First-principles data

Compound	Symmetry	experiment	Method	Formation energy [eV per atom]
K2InAlSe4 (potassium indium aluminum selenide)	I-4, #82	-	DFT-r2SCAN	-1.19
FeOCl	Pmmn	formation enthalpy = -99.1 kcal/mol, or -1.43 eV/atom (298 K)	r2SCAN+U	-1.42
aluminium arsenate	P2/c, #13	AlAsO4 (P3121): formation enthalpy = -1431.1 kJ/mol (298.15 K)	DFT-r2SCAN	-2.14
Mn7K6Sb3O18	P-1, #2	-	r2SCAN+U	-1.90